Computed values

Calculations on NbV2O6 [P42/mnm] (transition: Curie) with PBE force theorem, mean field yield a T$_{C}$ (MFA, magnetic force theorem) of 511 K.
Calculations on hexagonal Fe$_{3}$MnHf$_{2}$ [P6$_{3}$/mmc] (transition: Curie) with PBE force theorem, mean field yield a T$_{C}$ (MFA, magnetic force theorem) of 1027 K.
With PBE force theorem, mean field, we obtain for tetragonal manganese dihydride [I4/mmm] (transition: Curie) a T$_{C}$ (MFA, magnetic force theorem) of 1340 K.
Calculations on tetragonal NiCo$_{3}$Fe$_{2}$Mn$_{2}$ [P4/mmm] (transition: Curie) with PBE force theorem, mean field yield a T$_{C}$ (MFA, magnetic force theorem) of 2108 K.
With PBE force theorem, mean field, we obtain for cubic AlFe$_{7}$ [Im-3m] (transition: Curie) a T$_{C}$ (MFA, magnetic force theorem) of 1830 K.
With PBE force theorem, mean field, we obtain for L12 Fe$_{3}$Ge (transition: Curie) a T$_{C}$ (MFA, magnetic force theorem) of 1320 K.
Calculations on monoclinic Cr$_{5}$CsSe$_{8}$ [C2/m] (transition: Curie) with PBE force theorem, mean field yield a T$_{C}$ (MFA, magnetic force theorem) of 353 K.
With PBE force theorem, mean field, we obtain for cubic Co$_{8}$H [Fm-3m] (transition: Curie) a T$_{C}$ (MFA, magnetic force theorem) of 1495 K.
Calculations on rhombohedral V$_{3}$Co$_{3}$O$_{8}$ [R-3m] (transition: Curie) with PBE force theorem, mean field yield a T$_{C}$ (MFA, magnetic force theorem) of 696 K.
Calculations on hexagonal FeCoCsO$_{4}$ [P6$_{3}$] (transition: Curie) with PBE force theorem, mean field yield a T$_{C}$ (MFA, magnetic force theorem) of 2750 K.
Calculations on LiMn6Bi6 [P-62m] (transition: Curie) with PBE force theorem, mean field yield a T$_{C}$ (MFA, magnetic force theorem) of 600 K.
With PBE force theorem, mean field, we obtain for cubic MnNi6CuH2 [Fm-3m] (transition: Curie) a T$_{C}$ (MFA, magnetic force theorem) of 333 K.